## tetragonal Gd2BiO2(001)/hexagonal MoS2(0001)
r2SCAN+rVV10 results
minimum interfacial distance: 2.78 Å
interfacial dipole energy: -0.81 eV

## ScGa2 on GaAs(001)
r²SCAN results
interfacial energy γ: 0.35 J m-2

## orthorhombic MoP2(010)/tetragonal TaP(101)
r2SCAN+rVV10 results
W_sep: 2.01 J m-2
minimum interfacial distance: 2.08 Å
contact potential difference: 0.25 eV

## Pbam Ti9Se2(010) on P63/mmc LiNbO2(0001)
r2SCAN+rVV10 results
minimum interfacial distance: 2.62 Å
interfacial dipole energy: 2.49 eV

## crystalline AlW on top of amorphous HfO2
r²SCAN results
remark: a learned potential made the glass
work function of the metal surface exposed by separating the interface: 4.179 eV
unrelaxed work of separation: 2.627 J m-2

## PdSi/InP(110) metal-semiconductor junction
r2SCAN with HSE06 band edges results
remark: this method failed a lab check: a barrier's change between two contacts on one III–V crystal; this method failed a lab check: a barrier's change between two nitrides or other such compounds on Si or Ge
n-SBH: 0.36 eV
p-SBH: 0.97 eV

## AuSn/6H-SiC(0001) metal-semiconductor junction
r²SCAN results
interfacial energy γ: 1.59 J m-2

## TiS2–ML WSSe (Se side down) interface
r2SCAN+rVV10 with HSE06 band edges results
remark: this method failed a lab check: a barrier's change between two contacts, against spectra
n-SBH: 1.968 eV
p-SBH: -0.038 eV

## cubic Si(110) deposited on tetragonal ZnSiAs2(110)
r2SCAN+rVV10 with HSE06 band edges results
remark: not checked against measurements
valence band offset ΔE_v (positive if lower in ZnSiAs2): 0.01 eV
conduction band offset ΔE_c (positive if lower in ZnSiAs2): -0.57 eV

## trigonal PtSe2(0001)/cubic BN(110)
r2SCAN+rVV10 results
remark: this method failed a lab check: work of separation
W_sep: 0.32 J m-2

## cubic AlP(110) deposited on cubic Si(110)
r2SCAN+rVV10 results
remark: this method missed its lab check
conduction band offset ΔE_c (positive if lower in Si): 0.05 eV

## LaZn/α-Ga2O3(0001) metal-semiconductor junction
r²SCAN results
interfacial energy γ: -5.84 J m-2